Simulation summary

| Formula | Space group | Case | Method | Remark | Result |
|---|---|---|---|---|---|
| PbS | - | atomically thin sheet, lattice fixed to that of SnS | rev-vdW-DF2 | - | electron affinity 2.83 eV |
| KLaRu$_2$O$_6$ | P4/mmm | +2.4% shear deformation between [110] and [001] | PBEsol | doubtful | largest spin moment on one atom 0.188 μB |